Crystal; Case; Method; Result
germanium monophosphide; point defect As(P) in a sheet, 1-in-18 replacement; DFT-PBEsol; electron affinity (EA) 4.50 eV
scheelite scandium orthovanadate (001) surface; t_film = 5.3 Å; r2SCAN+D3(BJ)-ATM; IP 8.18 eV